Relaxed structures from a DFT study of In on Si's site at the Si core of the Lomer edge dislocation in SiC (F-43m)

They can include metastable forms and reference structures, such as a clean host or a free molecule. Learned potentials proposed many of the starting structures, and made any amorphous part.

The defect in the dipole's cell (C280InSi279, net moment 1 μB), relaxed in r2SCAN:
560
Lattice="15.3561 -15.482 -1.5404 15.3562 15.482 1.5401 0 0 12.3218" pbc="T T T"
Si 15.304 -13.825 0
C 13.911 -12.654 0.001
C 16.959 -12.728 0.002
Si 15.745 -9.397 0.001
Si 18.827 -9.44 0.008
Si 12.736 -9.319 0.001
Si 9.729 -9.207 0.001
C 20.436 -8.36 -0.001
C 14.275 -8.263 0.001
C 17.312 -8.304 0.001
C 8.188 -8.194 0.001
C 11.27 -8.207 0
Si 6.647 -5.159 0
Si 9.725 -5.159 -0.001
Si 12.732 -5.067 0
Si 15.73 -4.987 0
Si 18.821 -4.95 0
Si 21.966 -4.882 0
Si 25.12 -4.88 0.001
C 8.187 -4.175 -0.001
C 5.173 -4.061 0.001
C 11.193 -4.052 -0.001
C 14.163 -3.904 0
C 17.215 -3.861 0
C 20.339 -3.793 0
C 26.745 -3.792 0.001
C 23.542 -3.694 0
Si 7.007 -1.061 0.025
Si 9.327 -1.019 -0.002
Si 4.149 -0.693 0.02
Si 12.199 -0.67 0
Si 1.108 -0.59 0.001
Si 15.253 -0.582 0.001
Si 18.357 -0.516 0.001
Si 28.723 -0.519 0.001
Si 21.55 -0.365 0
Si 25.532 -0.366 0.001
C 5.8 0.278 0.152
C 15.061 -14.909 1.541
Si 14.071 -11.566 1.541
Si 17.119 -11.634 1.541
C 18.758 -10.561 1.542
C 15.662 -10.49 1.541
C 12.676 -10.375 1.541
Si 8.188 -7.182 1.54
Si 11.272 -7.186 1.54
Si 14.285 -7.194 1.541
Si 17.324 -7.191 1.542
Si 20.438 -7.207 1.541
Si 23.545 -7.209 1.541
C 6.641 -6.175 1.54
C 9.735 -6.175 1.54
C 12.776 -6.115 1.54
C 15.787 -6.081 1.541
C 18.868 -6.078 1.54
C 21.989 -6.038 1.541
Si 8.193 -3.181 1.545
Si 5.239 -3.026 1.546
Si 11.121 -3.008 1.539
Si 14.04 -2.819 1.541
Si 17.097 -2.759 1.541
Si 20.256 -2.668 1.541
Si 26.827 -2.668 1.541
Si 23.542 -2.538 1.541
C 9.598 -2.039 1.537
C 12.446 -1.754 1.54
C 15.466 -1.67 1.541
C 18.56 -1.613 1.541
C 28.521 -1.615 1.541
C 21.771 -1.481 1.541
C 25.312 -1.482 1.541
Si 10.148 1.443 1.541
Si 3.031 1.588 1.54
Si 13.334 1.6 1.54
Si 16.422 1.662 1.541
Si 19.44 1.758 1.541
Si 27.644 1.756 1.541
Si 22.254 2.085 1.541
Si 24.831 2.084 1.541
C 8.227 2.413 1.535
C 11.608 2.66 1.541
C 14.77 2.758 1.541
C 17.819 2.83 1.541
C 20.702 3.048 1.541
C 26.384 3.047 1.541
C 23.543 3.321 1.541
Si 6.631 5.936 1.539
Si 9.774 5.963 1.549
Si 12.913 6.046 1.544
Si 15.988 6.086 1.541
Si 18.996 6.163 1.541
Si 22.003 6.275 1.541
C 8.193 7.109 1.541
C 11.312 7.142 1.547
C 14.424 7.181 1.542
C 17.457 7.218 1.541
C 20.462 7.275 1.541
Si 18.992 10.409 1.541
Si 12.91 10.535 1.542
Si 15.997 10.491 1.541
C 14.512 11.62 1.541
C 17.56 11.571 1.541
C 6.769 -2.076 1.562
C 3.906 -1.78 1.553
Si 6.186 1.396 1.571
C 4.763 2.65 1.551
Si 15.31 -13.823 3.081
C 13.914 -12.654 3.081
C 16.965 -12.728 3.081
Si 15.745 -9.397 3.081
Si 18.827 -9.442 3.081
Si 12.737 -9.319 3.081
Si 9.729 -9.207 3.081
C 20.433 -8.357 3.081
C 14.275 -8.263 3.081
C 17.312 -8.304 3.081
C 8.188 -8.194 3.081
C 11.271 -8.207 3.08
Si 6.65 -5.163 3.082
Si 9.73 -5.163 3.082
Si 12.733 -5.068 3.08
Si 15.731 -4.987 3.081
Si 18.822 -4.95 3.081
Si 21.966 -4.881 3.081
Si 25.12 -4.88 3.081
C 8.192 -4.183 3.084
C 5.174 -4.068 3.084
C 11.196 -4.054 3.08
C 14.164 -3.904 3.081
C 17.216 -3.861 3.081
C 20.34 -3.792 3.081
C 26.746 -3.791 3.081
C 23.542 -3.694 3.081
Si 7.032 -1.045 3.088
Si 9.334 -1.033 3.081
Si 4.166 -0.69 3.086
Si 12.198 -0.674 3.081
Si 1.118 -0.589 3.081
Si 15.252 -0.582 3.081
Si 18.356 -0.516 3.081
Si 28.727 -0.518 3.081
Si 21.55 -0.365 3.081
Si 25.534 -0.366 3.081
C 5.885 0.366 3.112
C 10.481 0.38 3.081
C 2.791 0.508 3.082
C 13.58 0.516 3.081
C 16.667 0.576 3.081
C 19.762 0.672 3.081
C 27.323 0.671 3.081
C 22.725 1.068 3.081
C 24.361 1.068 3.081
Si 8.198 3.574 3.079
Si 4.905 3.76 3.086
Si 11.475 3.764 3.081
Si 14.612 3.851 3.081
Si 17.66 3.918 3.081
Si 20.61 4.1 3.081
Si 26.477 4.099 3.081
Si 23.544 4.287 3.081
C 6.6 4.777 3.08
C 9.787 4.789 3.082
C 12.977 4.924 3.081
C 16.07 4.993 3.081
C 19.056 5.108 3.081
C 22.014 5.269 3.081
C 25.074 5.269 3.081
Si 11.302 8.284 3.084
Si 14.408 8.291 3.082
Si 17.444 8.285 3.081
Si 20.459 8.296 3.081
C 9.743 9.447 3.082
C 12.867 9.411 3.083
C 15.943 9.399 3.082
C 18.952 9.362 3.081
Si 17.678 12.649 3.087
Si 14.629 12.721 3.082
C 16.256 13.805 3.082
C 15.061 -14.909 4.621
Si 14.071 -11.565 4.621
Si 17.119 -11.634 4.62
C 18.758 -10.561 4.619
C 15.662 -10.49 4.621
C 12.676 -10.374 4.621
Si 8.189 -7.183 4.621
Si 11.274 -7.187 4.621
Si 14.286 -7.194 4.621
Si 17.324 -7.191 4.62
Si 20.438 -7.207 4.621
Si 23.545 -7.209 4.621
C 6.642 -6.178 4.621
C 9.738 -6.178 4.621
C 12.777 -6.115 4.621
C 15.787 -6.081 4.621
C 18.868 -6.078 4.621
C 21.989 -6.038 4.621
Si 8.191 -3.177 4.621
Si 5.246 -3.024 4.621
Si 11.123 -3.012 4.621
Si 14.041 -2.819 4.621
Si 17.097 -2.759 4.621
Si 20.256 -2.667 4.621
Si 26.828 -2.668 4.621
Si 23.542 -2.538 4.621
C 6.769 -2.06 4.621
C 9.602 -2.045 4.622
C 3.921 -1.77 4.621
C 12.446 -1.756 4.621
C 15.466 -1.67 4.621
C 18.56 -1.613 4.621
C 28.524 -1.614 4.621
C 21.771 -1.481 4.621
C 25.313 -1.481 4.621
Si 6.23 1.43 4.621
Si 10.144 1.437 4.621
Si 3.044 1.593 4.621
Si 13.331 1.599 4.621
Si 16.42 1.662 4.621
Si 19.44 1.758 4.621
Si 27.646 1.757 4.621
Si 22.254 2.085 4.621
Si 24.832 2.084 4.621
C 8.195 2.409 4.621
C 4.777 2.654 4.621
C 11.6 2.657 4.621
C 14.766 2.758 4.621
C 17.817 2.83 4.621
C 20.701 3.048 4.621
C 26.385 3.047 4.621
C 23.544 3.322 4.621
Si 6.626 5.941 4.621
Si 9.759 5.947 4.621
Si 12.907 6.042 4.621
Si 15.986 6.085 4.621
Si 18.995 6.163 4.621
Si 22.003 6.275 4.621
C 8.189 7.109 4.621
C 11.303 7.133 4.621
C 14.42 7.178 4.621
C 17.456 7.217 4.621
C 20.462 7.275 4.621
Si 18.991 10.405 4.623
Si 12.911 10.536 4.622
Si 15.995 10.489 4.623
C 14.513 11.621 4.622
C 17.558 11.566 4.624
C 5.885 0.366 6.13
Si 15.304 -13.825 6.162
C 13.91 -12.654 6.161
C 16.959 -12.728 6.16
Si 15.745 -9.397 6.16
Si 18.827 -9.439 6.153
Si 12.736 -9.319 6.162
Si 9.729 -9.207 6.162
C 20.436 -8.36 6.162
C 14.275 -8.263 6.161
C 17.312 -8.304 6.16
C 8.189 -8.194 6.162
C 11.271 -8.207 6.162
Si 6.65 -5.163 6.161
Si 9.73 -5.163 6.161
Si 12.734 -5.068 6.162
Si 15.731 -4.988 6.162
Si 18.822 -4.95 6.162
Si 21.966 -4.882 6.161
Si 25.121 -4.88 6.161
C 8.192 -4.182 6.159
C 5.174 -4.068 6.158
C 11.195 -4.054 6.163
C 14.164 -3.905 6.162
C 17.216 -3.861 6.162
C 20.34 -3.793 6.161
C 26.746 -3.792 6.161
C 23.542 -3.694 6.161
Si 7.032 -1.045 6.154
Si 9.334 -1.033 6.162
Si 4.166 -0.69 6.157
Si 12.198 -0.674 6.161
Si 1.118 -0.589 6.162
Si 15.252 -0.582 6.161
Si 18.356 -0.516 6.161
Si 28.727 -0.518 6.161
Si 21.55 -0.365 6.161
Si 25.534 -0.366 6.161
C 10.481 0.38 6.162
C 2.791 0.508 6.16
C 13.58 0.516 6.161
C 16.667 0.576 6.161
C 19.762 0.672 6.161
C 27.323 0.671 6.161
C 22.725 1.068 6.161
C 24.361 1.068 6.161
Si 8.198 3.574 6.164
Si 4.905 3.76 6.156
Si 11.475 3.764 6.161
Si 14.612 3.851 6.161
Si 17.66 3.918 6.162
Si 20.61 4.1 6.161
Si 26.477 4.1 6.161
Si 23.544 4.287 6.161
C 6.599 4.777 6.162
C 9.787 4.789 6.16
C 12.977 4.924 6.161
C 16.07 4.993 6.161
C 19.056 5.108 6.161
C 22.014 5.27 6.161
C 25.074 5.27 6.161
Si 11.302 8.284 6.159
Si 14.407 8.289 6.16
Si 17.443 8.283 6.161
Si 20.459 8.294 6.161
C 9.743 9.446 6.161
C 12.866 9.41 6.16
C 15.941 9.396 6.161
C 18.952 9.359 6.161
Si 14.631 12.721 6.161
Si 17.683 12.651 6.161
C 16.262 13.807 6.161
C 15.05 -14.912 7.701
Si 14.067 -11.566 7.702
Si 17.111 -11.638 7.701
C 18.748 -10.556 7.696
C 15.658 -10.489 7.701
C 12.675 -10.374 7.702
Si 8.188 -7.182 7.702
Si 11.272 -7.186 7.703
Si 14.286 -7.194 7.702
Si 17.325 -7.193 7.701
Si 20.438 -7.208 7.702
Si 23.547 -7.209 7.701
C 6.641 -6.175 7.703
C 9.735 -6.175 7.703
C 12.776 -6.115 7.703
C 15.787 -6.082 7.702
C 18.869 -6.078 7.702
C 21.989 -6.039 7.702
Si 8.193 -3.181 7.699
Si 5.239 -3.026 7.698
Si 11.121 -3.008 7.704
Si 14.04 -2.819 7.702
Si 17.097 -2.759 7.702
Si 20.256 -2.668 7.702
Si 26.827 -2.668 7.701
Si 23.542 -2.539 7.702
C 6.769 -2.075 7.681
C 9.598 -2.039 7.706
C 3.906 -1.78 7.689
C 12.446 -1.754 7.702
C 15.466 -1.67 7.702
C 18.56 -1.613 7.702
C 28.521 -1.615 7.701
C 21.771 -1.481 7.702
C 25.312 -1.482 7.701
Si 6.186 1.397 7.671
Si 10.148 1.443 7.702
Si 3.031 1.588 7.702
Si 13.334 1.6 7.702
Si 16.422 1.662 7.702
Si 19.44 1.758 7.702
Si 27.644 1.756 7.702
Si 22.254 2.085 7.702
Si 24.831 2.084 7.702
C 8.226 2.413 7.707
C 4.763 2.65 7.691
C 11.608 2.66 7.702
C 14.77 2.758 7.702
C 17.819 2.83 7.702
C 20.702 3.048 7.702
C 26.384 3.048 7.702
C 23.543 3.322 7.702
Si 6.631 5.936 7.703
Si 9.774 5.963 7.693
Si 12.913 6.045 7.699
Si 15.988 6.086 7.701
Si 18.996 6.163 7.702
Si 22.004 6.275 7.702
C 8.193 7.109 7.701
C 11.312 7.142 7.696
C 14.423 7.18 7.701
C 17.457 7.217 7.702
C 20.463 7.275 7.702
Si 18.992 10.405 7.7
Si 12.91 10.534 7.7
Si 15.995 10.488 7.7
C 14.513 11.62 7.701
C 17.558 11.566 7.698
C 5.799 0.278 9.089
Si 15.29 -13.828 9.242
C 13.902 -12.654 9.242
C 16.931 -12.73 9.242
Si 15.745 -9.398 9.242
Si 18.829 -9.444 9.241
Si 12.736 -9.319 9.242
Si 9.729 -9.207 9.242
C 20.437 -8.361 9.242
C 14.275 -8.264 9.242
C 17.313 -8.306 9.242
C 8.188 -8.194 9.242
C 11.27 -8.207 9.242
Si 6.647 -5.159 9.243
Si 9.725 -5.159 9.244
Si 12.732 -5.067 9.243
Si 15.73 -4.988 9.242
Si 18.821 -4.95 9.242
Si 21.966 -4.882 9.242
Si 25.121 -4.88 9.242
C 8.187 -4.174 9.244
C 5.173 -4.061 9.242
C 11.193 -4.052 9.244
C 14.163 -3.904 9.242
C 17.215 -3.861 9.242
C 20.34 -3.793 9.242
C 26.746 -3.792 9.242
C 23.542 -3.695 9.242
Si 7.007 -1.061 9.219
Si 9.327 -1.019 9.245
Si 4.148 -0.694 9.222
Si 12.199 -0.67 9.242
Si 1.108 -0.59 9.241
Si 15.253 -0.582 9.242
Si 18.357 -0.516 9.242
Si 28.722 -0.52 9.241
Si 21.55 -0.365 9.242
Si 25.532 -0.366 9.242
C 10.486 0.388 9.245
C 2.767 0.503 9.239
C 13.584 0.517 9.242
C 16.669 0.575 9.242
C 19.763 0.672 9.242
C 27.318 0.67 9.242
C 22.724 1.068 9.242
C 24.36 1.067 9.242
Si 8.279 3.608 9.23
Si 4.901 3.755 9.222
Si 11.498 3.772 9.239
Si 14.622 3.852 9.242
Si 17.664 3.918 9.242
Si 20.611 4.1 9.242
Si 26.476 4.099 9.242
Si 23.544 4.287 9.242
C 6.615 4.763 9.248
C 9.823 4.822 9.226
C 12.991 4.931 9.24
C 16.076 4.995 9.242
C 19.058 5.109 9.242
C 22.015 5.27 9.242
C 25.073 5.27 9.242
Si 11.304 8.284 9.24
Si 14.409 8.291 9.241
Si 17.445 8.285 9.242
Si 20.46 8.296 9.242
C 9.744 9.446 9.242
C 12.867 9.41 9.241
C 15.944 9.399 9.242
C 18.953 9.362 9.242
Si 17.678 12.648 9.236
Si 14.629 12.72 9.241
C 16.256 13.805 9.24
C 15.05 -14.912 10.783
Si 14.067 -11.567 10.782
Si 17.111 -11.638 10.783
C 18.749 -10.557 10.786
C 15.658 -10.489 10.783
C 12.675 -10.374 10.782
Si 8.187 -7.181 10.782
Si 11.272 -7.186 10.782
Si 14.285 -7.194 10.782
Si 17.325 -7.193 10.782
Si 20.438 -7.208 10.782
Si 23.547 -7.209 10.782
C 6.641 -6.175 10.782
C 9.735 -6.175 10.782
C 12.776 -6.115 10.782
C 15.787 -6.082 10.782
C 18.868 -6.078 10.782
C 21.989 -6.039 10.782
Si 8.181 -3.168 10.783
Si 5.237 -3.016 10.782
Si 11.117 -3.005 10.782
Si 14.039 -2.818 10.782
Si 17.096 -2.759 10.782
Si 20.256 -2.668 10.782
Si 26.827 -2.668 10.782
Si 23.542 -2.539 10.782
C 6.759 -2.047 10.783
C 9.592 -2.034 10.782
C 3.913 -1.763 10.782
C 12.443 -1.754 10.782
C 15.465 -1.67 10.782
C 18.56 -1.613 10.782
C 28.52 -1.615 10.782
C 21.771 -1.481 10.782
C 25.311 -1.482 10.782
In 6.518 1.464 10.782
Si 10.202 1.478 10.782
Si 3.002 1.58 10.782
Si 13.351 1.606 10.782
Si 16.428 1.663 10.782
Si 19.443 1.758 10.782
Si 27.639 1.755 10.782
Si 22.254 2.085 10.782
Si 24.83 2.084 10.782
C 8.491 2.528 10.782
C 4.584 2.735 10.781
C 11.657 2.668 10.782
C 14.785 2.759 10.782
C 17.824 2.83 10.782
C 20.703 3.048 10.782
C 26.381 3.048 10.782
C 23.543 3.322 10.782
Si 6.632 5.935 10.782
Si 9.777 5.962 10.782
Si 12.916 6.046 10.782
Si 15.99 6.086 10.782
Si 18.997 6.163 10.782
Si 22.004 6.275 10.782
C 8.195 7.109 10.782
C 11.314 7.141 10.782
C 14.426 7.182 10.782
C 17.459 7.218 10.782
C 20.463 7.276 10.782
Si 18.992 10.409 10.782
Si 12.911 10.534 10.782
Si 15.997 10.491 10.782
C 14.512 11.62 10.782
C 17.56 11.571 10.782
C 10.486 0.388 12.319
C 2.767 0.503 12.325
C 13.584 0.517 12.322
C 16.669 0.575 12.322
C 19.763 0.672 12.322
C 27.318 0.67 12.322
C 22.724 1.068 12.322
C 24.36 1.067 12.322
Si 8.28 3.608 12.334
Si 4.902 3.754 12.342
Si 11.499 3.772 12.325
Si 14.622 3.852 12.323
Si 17.664 3.918 12.322
Si 20.611 4.1 12.322
Si 26.476 4.099 12.322
Si 23.544 4.287 12.322
C 6.616 4.763 12.316
C 9.823 4.821 12.338
C 12.992 4.931 12.325
C 16.076 4.995 12.323
C 19.058 5.109 12.323
C 22.015 5.27 12.322
C 25.073 5.27 12.322
Si 11.304 8.285 12.324
Si 14.41 8.291 12.323
Si 17.445 8.286 12.323
Si 20.459 8.297 12.323
C 9.744 9.446 12.323
C 12.868 9.41 12.323
C 15.944 9.399 12.323
C 18.953 9.363 12.323
Si 14.628 12.72 12.322
Si 17.682 12.657 12.322
C 16.254 13.806 12.322
